{"formula": "monoclinic C10H10AuN2O2S8", "sg": "P21/c", "xc": "r2SCAN+rVV10", "optical reflectivity R at 450 nm [%]": 22, "optical reflectivity R at 550 nm [%]": 15, "optical reflectivity R at 633 nm [%]": 21, "optical reflectivity R at 650 nm [%]": 21}
{"formula": "La3Ru2Ga3", "sg": "C2/m", "xc": "r2SCAN", "energy width ΔE of the hyperbolic window [eV]": 0.00, "average interband ε₂ between 800 and 2500 nm": 39}
{"formula": "cubic ThB6", "sg": "Pm-3m", "xc": "r2SCAN", "Th-6d N(E_F) per eV per Th atom": 0.28, "Th-5f N(E_F) per eV per Th atom": 0.52, "B-2p N(E_F) per eV per B atom": 0.091}
{"formula": "cubic MnV4Se8", "sg": "F-43m", "xc": "r2SCAN", "mean atomic volume [Å³ per atom]": 21}